- clean Ru(0001) surface, (2,4-dimethylpentadienyl)(ethylcyclopentadienyl)ruthenium adsorbed on a full inhibitor layer of butylphosphonic acid (bound by BuPO3H2 → PC4H10O3* + ½ H2; 5.7 per nm²), 1.57 nm² cell, gas at 10 Pa: transition-state theory on r²SCAN+rVV10 (remark: not checked against measurements; the reference layer relaxed to a lower form; with estimated vibrations) base-10 logarithm of the equilibrium fractional coverage of the intact adsorbate at 250 °C, without reactions -10.1